Computed values

aqueous [CoBr2(H2O)4], octahedral, quartet / B3LYP-D4/C-PCM with no outer waters / O-H bond distance (most positive H) 0.971 Å / zero-point vibrational energy 259.6 kJ/mol / Co coordination number 6
water-solvated [Te(C4H4O6)(OH)2] complex, seesaw, singlet, ligand bound by 1 alcohol O and 1 carboxyl O, protonated at alcohol O and carboxyl O; ligand, in any protonation state: L-tartrate / B3LYP-D4/C-PCM with no outer waters / O-H bond distance (most positive H) 0.983 Å / zero-point vibrational energy 314.4 kJ/mol / Te coordination number 4
aqueous species As(C2O4)2(OH)2⁻, octahedral, singlet, ligand bound by 4 carboxyl O; ligand, in any protonation state: oxalate / B3LYP-D4/C-PCM with no outer waters / O-H bond distance (most positive H) 0.973 Å / zero-point vibrational energy 217.1 kJ/mol / As coordination number 6
aqueous [Ta(HPO4)(H2PO4)(OH)3]⁻, distorted octahedral, singlet, ligand bound by 3 phosphoryl O, protonated at phosphoryl O ×3; ligand, in any protonation state: phosphate / B3LYP-D4/C-PCM with no outer waters / O-H bond distance (most positive H) 0.974 Å / zero-point vibrational energy 276.4 kJ/mol / Ta coordination number 6
water-solvated [TaO(C6H8N3O2)(OH)2] complex, distorted octahedral, singlet, ligand bound by 1 amine N, 1 carboxyl O and 1 ring N, protonated at ring N; ligand, in any protonation state: L-histidinate / B3LYP-D4/C-PCM with no outer waters / O-H bond distance (most positive H) 0.968 Å / zero-point vibrational energy 474.7 kJ/mol / Ta coordination number 6
aqueous species Sc(C2H7O7P2)(H2O)6²⁺, square antiprismatic, singlet, ligand bound by 2 phosphoryl O, protonated at alcohol O and phosphoryl O ×3; ligand, in any protonation state: 1-hydroxyethane-1,1-diphosphonate / B3LYP-D4/C-PCM with no outer waters / O-H bond distance (most positive H) 0.975 Å / zero-point vibrational energy 708.4 kJ/mol / Sc coordination number 8